DFT results

Within harmonic transition-state theory on r²SCAN+rVV10//rev-vdW-DF2, bond scission in CH2NH2* yielding CHNH2* + H* on hexagonal MoSi2(10-11) terminated by Si atoms (remark: the same calculation in rev-vdW-DF2 missed its lab check on barriers) is found to have a log10 kb (s⁻¹ per site, unit coverages) at 300 °C of 6.9. the reaction Mo(HF)NF2* → MoNF2* + HF* on Mo/N-terminated β-Mo2N(001) was studied in harmonic transition-state theory on optB88-vdW//rev-vdW-DF2 (remark: the same calculation in rev-vdW-DF2 missed its lab check on barriers; a lower minimum than the products' lies just after the saddle), where its log10 kb (s⁻¹ per site, unit coverages) at 300 °C equals 10.9.